We ran LAK on r2SCAN geometries on an O atom (bonded to 1 In and 2 Ga; 3.89 Å from the defect) at interstitial H (charge +1; as a hydroxyl; nearest metals Ga at 2.4 Å, Zn at 2.6 Å, Ga at 2.6 Å, In at 2.7 Å and In at 2.7 Å) in InGaZnO₄ (amorphous, quench rate = 270 K/ps) (remark: such values missed their lab check; a learned potential made the glass) and found that its quadrupole coupling C_Q of ¹⁷O is 4.87 MHz.